Calculated properties

formula & symmetry & system & functional & complexity factor with 10²⁰ electrons per cm³ at 300 K & ratio of the best axis's peak power factor with electrons at 300 K to the worst axis's at that doping & complexity factor with 10²⁰ holes per cm³ at 300 K & ratio of the best axis's peak power factor with holes at 300 K to the worst axis's at that doping \\
\hline
kesterite copper zinc germanium sulfide & I$\bar{4}$ & temperature: 300, doping: 20 & DFT (r2SCAN) & 2.2 & 1.5 & 2.8 & 1.0 \\
RaCu$_{4}$SnSe$_{4}$ & Amm2, no. 38 & temperature: 300, doping: 20 & DFT (r2SCAN) & 2.7 & 3.8 & 3.0 & 6.4 \\